| Crystal | Symmetry | Case | Functional | Remark | Result |
|---|---|---|---|---|---|
| HfZrO4 | Pc | complex of a F-on-O substitution and an Y-on-Hf substitution, polar orthorhombic phase, Hf and Zr in alternate (001) planes, charge -1, spin 1/2, on the O site with 1 Hf and 2 Zr at a mean 2.11 Å, about C1 symmetry, nucleus: F with 2 Zr at 2.18 to 2.23 Å and 1 Y at 2.32 Å, part of the defect, 2.18 Å from the atom with the most spin | PBEsol on HSE06 geometries | this charge is never the stable one | Voronoi atomic spin population ρ 0.013 electrons |
| zincblende GaP | - | complex of an O-on-P substitution and a Ga vacancy, charge -1, spin 1/2, about C1 symmetry, nucleus: P with 4 Ga at 2.36 to 2.41 Å, 3.97 Å from the atom with the most spin | DD-PBE0 on HSE06 geometries | - | Voronoi atomic spin population ρ 0.040 electrons |
| m-HfO2 | - | complex of a W-on-Hf substitution and an O vacancy, charge +1, spin 1/2, on the O site with 4 Hf at a mean 2.20 Å, about C1 symmetry, nucleus: Hf with 7 O at 2.03 to 2.26 Å, 3.55 Å from the atom with the most spin | DD-PBE0 on HSE06 geometries | - | Voronoi atomic spin population ρ 0.002 electrons |
| diamond cubic Si | - | complex of a Te substitutional and a Te substitutional, charge +1, spin 1/2, about C3v symmetry, nucleus: Si with 4 Si at 2.34 to 2.36 Å, 5.75 Å from the atom with the most spin, mean of 3 alike | hybrid DFT (HSE06) | probably depends on the cell's size | Voronoi atomic spin population ρ 0.004 electrons; PAW-sphere s spin population of the atom 0.002 electrons; p-orbital spin population in the atom's PAW sphere 0.001 electrons |
| zincblende SiGe | F-43m | Cd-on-Si substitution, an ordered alloy, charge -1, spin 1/2, about Cs symmetry, nucleus: Cd with 4 Ge at 2.51 to 2.63 Å, part of the defect, 2.63 Å from the atom with the most spin | PBEsol on HSE06 geometries | sensitive to the k-mesh | Voronoi atomic spin population ρ 0.076 electrons |
| monoclinic ZrO2 | P21/c | complex of a Nb-on-Zr substitution and an Y-on-Zr substitution, charge -1, spin 1/2, about C1 symmetry, nucleus: Nb with 7 O at 2.01 to 2.28 Å, part of the defect and with the most spin | hybrid DFT (HSE06) | - | Voronoi atomic spin population ρ 0.759 electrons; PAW-sphere s spin population of the atom 0.005 electrons; p-orbital spin population in the atom's PAW sphere 0.007 electrons; N_d↑ − N_d↓ in the atom's PAW sphere 0.742 electrons |
| 4H-SiC | - | complex of an As-on-Si substitution and a Cl-on-C substitution, 4H polytype, charge +1, spin 1/2, on the hexagonal site of C and the hexagonal site of Si, about Cs symmetry, nucleus: Si with 4 C at 1.89 to 1.90 Å, 2.65 Å from the atom with the most spin | DD-PBE0 on HSE06 geometries | - | Voronoi atomic spin population ρ 0.052 electrons |
| w-AlN | - | Y-on-Al substitution, charge +1, spin 1/2, about Cs symmetry, nucleus: Y with 5 N at 2.14 to 2.84 Å, part of the defect, 2.21 Å from the atom with the most spin | hybrid DFT (HSE06) | - | Voronoi atomic spin population ρ 0.053 electrons; PAW-sphere s spin population of the atom 0.001 electrons; p-orbital spin population in the atom's PAW sphere 0.066 electrons; N_d↑ − N_d↓ in the atom's PAW sphere 0.065 electrons; f-electron spin density integrated over the atomic PAW sphere 0.007 electrons |
| diamond-cubic Ge | Fd-3m | N on Ge's site next to a vacancy of Ge, at the measured lattice, charge -2, spin 1/2, about Cs symmetry, nucleus: Ge with 4 Ge at 2.45 to 2.49 Å, 4.33 Å from the atom with the most spin, mean of 2 alike | hybrid DFT (HSE06) | probably depends on the cell's size; sensitive to the k-mesh | Voronoi atomic spin population ρ 0.037 electrons; PAW-sphere s spin population of the atom 0.003 electrons; p-orbital spin population in the atom's PAW sphere 0.019 electrons; N_d↑ − N_d↓ in the atom's PAW sphere 0.001 electrons |
| anatase TiO2 | I41/amd | vanadium (V, which isn't a vacancy) on Ti's site, charge 0, spin 1/2, about Cs symmetry, nucleus: V with 6 O at 1.77 to 2.08 Å, part of the defect and with the most spin | DD-PBE0 on HSE06 geometries | - | Voronoi atomic spin population ρ 0.956 electrons |